Computed values

Boltzmann equation in r2SCAN+U predicts that MnWO4 (P2/c) (remark: without scattering by spins) has a ratio of the best direction's lattice thermal conductivity to the worst's at 300 K by the Boltzmann equation in r2SCAN+U of 2.13, a lattice thermal conductivity in its worst direction at 300 K by the Boltzmann equation in r2SCAN+U of 3.61 W/(m K) and a mean lattice thermal conductivity in r2SCAN+U at 300 K of 5.44 W/(m K). DFT-r2SCAN predicts that Cr5Se6S2 (C2/m) has a density of 5.10 g/cm³, an energy above competing phases of 16 meV/atom, a cohesive energy of 3.80 eV/atom and a states at Fermi level of 0.29 per eV per atom. DFT-r2SCAN gives orthorhombic Co5 Ga1 Mn6 (Cmmm) a density of 7.82 g/cm³, an energy above competing phases of 26 meV/atom, a cohesive energy of 4.01 eV/atom and a states at Fermi level of 0.39 per eV per atom. Boltzmann equation in the hybrid HSE06 predicts that triclinic Cu1 Gd3 O6 (P-1) (temperature: 300) (remark: without scattering by spins) has a mean lattice thermal conductivity at 300 K by the Boltzmann equation in HSE06 of 3.68 W/(m K), a lattice thermal conductivity in its worst direction at 300 K by the Boltzmann equation in HSE06 of 3.09 W/(m K) and a ratio of the best direction's lattice thermal conductivity to the worst's at 300 K by the Boltzmann equation in HSE06 of 1.32. DFT-r2SCAN predicts that cubic Os1 V1 (Pm-3m) has a volume of 14 Å³ per atom. Meep, on r2SCAN gives cubic Hf3 N4 Sc1 (Pm-3m) a wire-grid extinction ratio at 365 nm of 3.0 dB and a wire-grid transmittance at 365 nm of 66 %. MPB, on r2SCAN with the gap of HSE06 predicts that monoclinic YO(OH) has a least pitch of two waveguides at 450 nm of 1019 nm. r2SCAN+rVV10 gives rhombohedral Au6 O1 Rb12(21-31) surface (R-3) a surface energy of 0.2 J/m². r2SCAN+rVV10 with the gap of HSE06, with independent particles gives monoclinic Cu2 In2 S3 Te1 (C2) a highest principal long-wave refractive index of 2.93 and an energy of the single oscillator that stands for its dispersion of 3.3 eV. r2SCAN+DMFT at 600 K with a fixed double counting, paramagnetic, with an assumed rate for phonons predicts that cubic B6 Co20 Mn3 (Fm-3m) has a resistivity at 600 K by DMFT of 90 μΩ cm and a paramagnet's Seebeck coefficient at 600 K by DMFT of -1 μV/K. AMSET without the carriers' screening of phonons (r2SCAN's bands fitted to HSE06's, with spin-orbit coupling) gives tetragonal Be1 P2 Sn1 (I-42d) (temperature: 600, bands: hse06, carriers: holes, doping: 19) a mobility of holes at 600 K by AMSET of 95 cm²/(V s), a mobility of holes at 600 K by AMSET along the second-best axis of 99 cm²/(V s), a share of polar phonons in the pure crystal's scattering of holes at 600 K of 91 %, a rate at which polar phonons scatter holes in the pure crystal at 600 K of 38.7 per ps, a mobility with 10¹⁹ holes per cm³ at 600 K by AMSET of 60 cm²/(V s) and a conductivity with 10¹⁹ holes per cm³ at 600 K by AMSET of 96 S/cm. AMSET without the carriers' screening of phonons (r2SCAN's bands fitted to HSE06's, with spin-orbit coupling) predicts that orthorhombic ordered MgSe0.8S0.2 (Cmc21) (temperature: 900, bands: hse06, carriers: electrons, doping: 19) has a Seebeck coefficient with 10¹⁹ electrons per cm³ at 900 K by AMSET of -251 μV/K, a peak power factor with electrons at 900 K by AMSET of 3.6 μW/(cm K²), a peak power factor with electrons at 900 K by AMSET along the best axis of 3.7 μW/(cm K²), a ratio of the best axis's peak power factor with electrons at 900 K by AMSET to the worst axis's at that doping of 1.0 and a peak figure of merit with electrons at 900 K for an assumed lattice of 0.26. DFT-HSE06 gives monoclinic ordered BeTe0.6Se0.4 (C2) a calculated band gap of 2.9 eV. Meep, on r2SCAN gives cubic Mn1 Pd7 (Fm-3m) a wire-grid extinction ratio at 193 nm of 7.4 dB and a wire-grid transmittance at 193 nm of 22 %. r2SCAN+U predicts that triclinic Ba1 O16 V8 (P-1) has a density of 4.57 g/cm³ and an energy above competing phases of 5 meV/atom. DFT-HSE06 gives rhombohedral Hf1 Mg1 O3 (R3c) a calculated least direct gap of 6.94 eV.